Co substituting for W at the (112)[1-10] symmetric tilt grain boundary in C11b WSi2, one solute atom per 0.82 nm² by PBEsol (remark: not checked against measurements) → segregation energy from a substitutional site in bulk WSi2 (negative if bound) (most stable site) -0.68 eV